compound & case & functional & reactant In-N distance to the leaving group [Å] & cumulative Wiberg-Mayer bond order of the leaving ligand to the remaining fragment & relaxed force constant (1/compliance constant) of the scissile bond [N/m] & total Bader charge of the departing ligand in the reactant complex [e] & electronic dissociation energy to unrelaxed fragments [kJ/mol] \\
\hline
gas-phase reaction InCl2(hmds) → InCl2 + hmds & hmds: bis(trimethylsilyl)amido & PBE0-D3(BJ) & 2.017 & 0.81 & 280 & -0.47 & 324 \\
gas-phase reaction In(NHtBu)3 → In(NHtBu)2 + NHtBu & - & PBE0-D3(BJ) & 2.037 & 0.89 & 234 & -0.53 & 284 \\
the gas-phase reaction InH3(NHMe2) → InH3 + HNMe2 & - & PBE0-D3(BJ) & 2.370 & 0.36 & 74 & 0.10 & 105 \\